Computed values

[rev-vdW-DF2] La2WN4 (Fddd) (remark: doubtful: it includes the strain energy of another functional's geometry): heat of formation = -1.4 eV/atom
[MACE-MPA-0 (machine-learned potential)] monoclinic Ba2Ag5BiS6 (C2/m): heat of formation = -0.7 eV/atom
[r2SCAN] trigonal Ta3Nb5C6Si2 (P3m1): heat of formation = -0.7 eV/atom
[WC] tetragonal NbW3Rh4Ni8 (I4/mmm) (remark: doubtful: it includes the strain energy of another functional's geometry): heat of formation = -0.1 eV/atom
[HSE06] GeSnSiC3 (P1) (remark: doubtful: it includes the strain energy of another functional's geometry): heat of formation = 0.7 eV/atom
[optB88-vdW] NbAuSe2 (P63/mmc) (remark: doubtful: it includes the strain energy of another functional's geometry): heat of formation = -0.6 eV/atom
[PBEsol] tetragonal HfTi3Mo4N4 (I4mm): heat of formation = -1.2 eV/atom
[LDA] triclinic K2Ag2TiS4 (P1): heat of formation = -1.0 eV/atom
[PBEsol] monoclinic Al3GaNPAs2 (Cm): heat of formation = -0.5 eV/atom
[r2SCAN+D3(BJ)] monoclinic Ni2TeSe3 (C2/m): heat of formation = -0.3 eV/atom
[PBEsol] orthorhombic Fe3N2 (Pnma): heat of formation = 0.0 eV/atom
[HSE06] tetragonal Ru2GeSn (P4/mmm) (remark: doubtful: it includes the strain energy of another functional's geometry): heat of formation = -0.3 eV/atom
[HSE06] Ba2CaRuO6 (I4/m) (remark: not the ground state): heat of formation = -2.2 eV/atom
[r2SCAN] cubic PuPd2 (Fd-3m) (remark: doubtful: it includes the strain energy of another functional's geometry): heat of formation = -0.7 eV/atom
[MS0] monoclinic Li3Ba2TaN4 (C2/c) (remark: doubtful: it includes the strain energy of another functional's geometry): heat of formation = -1.0 eV/atom
[MS0] orthorhombic SrMg4Ga2 (Cmmm) (remark: doubtful: it includes the strain energy of another functional's geometry): heat of formation = -0.2 eV/atom